PBE predicts that S at the N position (SN) (site 2 of 7) in Y3Sc2Al2N7 (space group R3m, No. 160) (1 out of 21) (remark: doubtful) has a substitution energy of 0.05 eV.
r2SCAN predicts that Ni substituting for Cu in Be8Cu2MgCd (space group P-4m2) (1 in 8) (remark: doubtful: it includes the strain energy of another functional's geometry) has a substitution energy of -1.00 eV.
r2SCAN gives Sn substituting for Sb in rhombohedral Sb (space group R-3m) (under +1.5% of biaxial strain in the (0001) plane, 1 in 32) (remark: doubtful: it includes the strain energy of another functional's geometry) a substitution energy of 0.07 eV.
r2SCAN predicts that Cd at the Al position (CdAl) (next to 4 P) in ordered In0.5Al0.5P0.75As0.25 (space group Pmm2, No. 25) (1 out of 8) (remark: doubtful) has a substitution energy of 1.79 eV.
PBEsol predicts that Ta at the Ca position (TaCa) in calcium diazenide (CaN2) (space group I4/mmm, No. 139) (1 out of 8) has a substitution energy of 0.48 eV.
PET-OMAD-S (machine-learned potential) predicts that substitutional Sr (SrLa) in lanthanum (La) (space group I4/mmm, No. 139) (1 out of 36) (remark: doubtful: it relaxed to a cell whose proportions differ from the given one's by over 8%) has a substitution energy of -0.51 eV.
AM05 gives Pb at the Ge position (PbGe) in Co3PdGeSi3 (space group R3, No. 146) (1 out of 4) (remark: doubtful: it includes the strain energy of another functional's geometry) a substitution energy of 2.48 eV.
PBEsol gives Sn at the Al position (SnAl) (site 3 of 5) in ordered W0.5Mo0.5Al5 (space group P312, No. 149) (1 out of 30) (remark: doubtful: it includes the strain energy of another functional's geometry) a substitution energy of 1.01 eV.
PET-OMat-S (machine-learned potential) gives vanadium at the Sn position (next to 6 Se) in a sheet of ordered SnSe1.5S0.5 (1 out of 12) a substitution energy of -0.55 eV.
PET-OMat-S (machine-learned potential) gives Ni at the Al position (NiAl) in MnAl12 (space group Im-3, No. 204) (1 out of 24) a substitution energy of -0.52 eV.
PBE gives Ta at the vanadium position (Ta_V) in cubic Laves phase HfV2 (1 out of 16) a substitution energy of -0.06 eV.
LDA gives Ga at the Si position (GaSi) (4-fold site) in ordered SnGe0.5Si1.5N4 (space group Imm2, No. 44) (1 out of 6) (remark: doubtful: it includes the strain energy of another functional's geometry) a substitution energy of 2.05 eV.
SevenNet-l3i5 (machine-learned potential) predicts that substitutional Co (CoPd) in face-centered cubic palladium (1 out of 27) has a substitution energy of 0.10 eV.
SCAN predicts that Al substituting for Ge in GeSi3 (space group R3m) (1 in 7) (remark: doubtful: it includes the strain energy of another functional's geometry) has a substitution energy of 0.90 eV.
r2SCAN+rVV10 predicts that Bi at the Sb position (BiSb) (site 2 of 2) in GST124 (GeSb2Te4) (space group R3m, No. 160) (1 out of 8) has a substitution energy of -0.27 eV.
r2SCAN gives Ge at the Si position (GeSi) (site 1 of 4) in TiTaSi4 (space group C2, No. 5) (1 out of 20) a substitution energy of 0.47 eV.
SevenNet-l3i5+D3(BJ) (machine-learned potential) predicts that Ca at the Y position (CaY) in YInGa2N4 (space group I-4, No. 82) (1 out of 4) has a substitution energy of 1.67 eV.
PBEsol gives Ta at the Ti position (TaTi) in Ti4NbRu5 (space group P4/m, No. 83) (1 out of 12) a substitution energy of 0.89 eV.
PET-OMAD-S (machine-learned potential) gives Ge substituting for Ga in InGa2N3 (space group I-4m2) (under +2% of biaxial strain in the (001) plane (on the ordered crystal's own axes), 1 in 10) a substitution energy of 0.55 eV.
PET-OMAD-S (machine-learned potential) gives W at the Ti position (WTi) (site 2 of 3) in TaTi3Si4 (space group Pmmm, No. 47) (1 out of 12) a substitution energy of 1.18 eV.
PBEsol predicts that Ga at the Zn position (GaZn) (site 2 of 2) in MgCdZn4O6 (space group Pmm2, No. 25) (1 out of 8) has a substitution energy of -0.67 eV.
rev-vdW-DF2 gives Al at the Mg position (AlMg) in ordered Mg0.5Zn0.5Cl2 (space group P-4m2, No. 115) (1 out of 4) (remark: doubtful) a substitution energy of 3.21 eV.
PET-OMat-S (machine-learned potential) gives Ta at the Ti position (TaTi) (8-fold site) in Ti5Ge3 (space group P63/mcm, No. 193) (1 out of 20) a substitution energy of 0.50 eV.
revTPSS predicts that In at the Si position (InSi) in ZrSiC2 (space group R3m, No. 160) (1 out of 7) (remark: doubtful: it includes the strain energy of another functional's geometry) has a substitution energy of 1.80 eV.
PBE gives Nb at the Ti position (NbTi) (site 3 of 3) in ordered Zr0.25Ti0.75O2 (space group Pm, No. 6) (1 out of 6) (remark: doubtful: it includes the strain energy of another functional's geometry) a substitution energy of 1.75 eV.
rev-vdW-DF2 gives Cl at the S position (ClS) (3-fold site) in antimony trisulfide (Sb2S3) (space group R-3m, No. 166) (1 out of 21) a substitution energy of -0.16 eV.
r2SCAN gives Ga at the Ge position (Ga_Ge) in TiVSiGe (space group Pm, No. 6) (-0.8% biaxial strain in the (010) plane (indexed on the ordered cell), 1 in 6) (remark: doubtful: it includes the strain energy of another functional's geometry) a substitution energy of -0.15 eV.
PBEsol gives Sb substituting for Te in Cd4Se3Te (space group P4/mmm) (1 in 4) (remark: doubtful) a substitution energy of 0.98 eV.
MACE-MPA-0+D3(BJ) (machine-learned potential) predicts that Bi at the W position (BiW) in 2H-tungsten diselenide (1 out of 8) has a substitution energy of 3.78 eV.
PBE predicts that Al at the Ge position (AlGe) in ordered NiGe0.25Si0.75 (space group R3, No. 146) (1 out of 4) (remark: doubtful: it includes the strain energy of another functional's geometry) has a substitution energy of -1.43 eV.
r2SCAN predicts that Co at the Fe position (CoFe) in Heusler MnFe2Al (1 out of 16) (remark: not the ground state; doubtful) has a substitution energy of -0.69 eV.
MACE-MPA-0 (machine-learned potential) predicts that Ag substituting for Ni in YNi2Si2 (space group I4/mmm) (1 in 10) has a substitution energy of 1.44 eV.